Y3Si5ON9(010) (space group Pbcm), top layer Y, then 2 N (out of SiON2) and 2 Y, from the bulk band edges | HSE06 | VBM depth below vacuum 4.22 eV
Ti2Ni2GaSb(001) (space group I-42d), top layer Ti, then GaSb, from the bulk band edges | r2SCAN | VBM depth below vacuum 4.51 eV
chalcopyrite-type silver iron sulfide(101), top layer S, then Fe, from the bulk band edges | r2SCAN | VBM depth below vacuum 6.34 eV
Cd3Se2S (space group Cc), (13-3) surface, ending in Cd3Se2S over Cd3Se2S, from the bulk band edges | HSE06 | VBM depth below vacuum 6.38 eV